Calculations on rhombohedral Sc$_{2}$C (R$\bar{3}$m) with r2SCAN (remark: doubtful) yield a ρ(300 K) of 50.6 micro-ohm cm.